Crystal; System; Method; Remark; E_surf (mean of both faces, relative to the crystal and free HCl and H2O at 0 K) [J/m^2]; Energy with respect to the bulk monoclinic (P21/c) phase and isolated HCl and H2O molecules at 0 K [meV per cation]; Energy of the parent bulk crystal relative to the bulk monoclinic (P21/c) phase [meV per cation]; Formation energy of the Cl-substituted slab from the clean slab and HCl with loss of H2O, per O replaced by 2 Cl (negative if favourable) [eV]; Unsigned vacuum potential jump ΔV_vac between opposite faces [eV]; ΔIP vs. bare film (bulk VBM reference, mean of both surfaces) [eV]
slab model of the monoclinic Hf0.5Zr0.5O2 (110) surface (P21/c, free-standing, 8 cation layers); Hf and Zr in alternate planes, with 1 × (O replaced by 2 Cl) on each face per 38 Å² cell; r2SCAN+rVV10; not checked against measurements; 0.80; 239.7; 0.4; -2.387; 0.14; 2.70